DFT results

CrVO4-type AlPO4 (element: O) was studied in r²SCAN, where its mean O 1s core-level shift due to screening equals 3.09 eV.